{"formula": "SiC", "sg": "F-43m", "case": "O on C's site at the intrinsic stacking fault on (111), charge 0, relative to its site in the bulk", "xc": "HSE06 on r2SCAN geometries (VASP)", "remark": "not checked against measurements; the charge may not stay on the guest; a lower structure may be missing", "E_site (hexagonal stacking, 0.3 Å from the fault midplane toward the anion face) [eV]": 0.550, "site energy at 2.2 Å from the fault center toward the cation face (hexagonal stacking) [eV]": 0.503, "E_seg (cubic stacking, 4.7 Å from the fault midplane toward the cation face) [eV]": 0.177}
{"formula": "InSb", "sg": "#216", "case": "lithium interstitial at an intrinsic-type stacking fault with (111) fault plane, charge q = +1, vs. its ground-state bulk site on the polar fault's lower-energy side", "xc": "PBEsol on rescaled r2SCAN geometries (VASP)", "remark": "not checked against measurements; uncertain by about 0.005 eV from the potential step across the fault", "site energy at 1.6 Å from the fault center toward the anion face, next to 3 Sb [eV]": 0.057, "site energy at 5.2 Å from the fault center toward the anion face, next to 4 Sb [eV]": -0.006}
{"formula": "C", "sg": "#227", "case": "Se_C at the (111) intrinsic stacking fault, q = 0, with respect to the same defect in the bulk", "xc": "HSE06 on r2SCAN geometries (VASP)", "remark": "not checked against measurements; a lower structure may be missing", "relative energy of the site with local hexagonal stacking at a distance of 0.3 Å from the middle of the fault [eV]": -0.706, "relative energy of the site with local hexagonal stacking at a distance of 1.8 Å from the middle of the fault [eV]": -0.422}